Simulation summary

Crystal; Symmetry; System; Functional; Remark; Result
lead zinc tin telluride (Pb2ZnSnTe4); P4/mmm; pressurized to 1.5 GPa; DFT-r2SCAN; -; average volume per atom 31 Å³/atom
Co3Pt2 intermetallic; P-3m1; -1.5% equibiaxial strain in (0001); DFT-PBEsol; -; strain along the (0001) plane normal 1.079 %
Pb2ZnS2Se; Cmc2_1; lattice fixed to that of Cd2ZnS2Se; DFT-r2SCAN; doubtful; harmonic mean of the directional hole effective masses 0.407 m_0
lead lanthanum bismuth oxide (Pb2LaBiO6); C2/m; lattice fixed to that of Ba2LaBiO6; DFT-PBEsol; -; Debye temperature derived from elastic moduli 237.4 K
Ge2SbTe2Se; Pm; -; LAK; doubtful: it includes the strain energy of another functional's geometry; formation energy from the elements 0.1 eV/atom
CoCuAl intermetallic; I4mm; +1.5% [100] uniaxial strain; LAK; -; "density of states N(E) averaged over approximately EF ± 0.2 eV 0.430 states/eV per atom; mean carrier speed at the Fermi energy 4.412 10⁵ m/s"
lanthanum indium sulfide (LaInS2); R-3m; -; GW (G₀W₀@PBEsol); -; computed band gap Eg 2.2 eV
tungsten oxide (WO2); I4_1/amd; -; PET-MAD-S 1.6 (machine-learned potential); -; ΔE relative to the rutile structure 144.3 meV/atom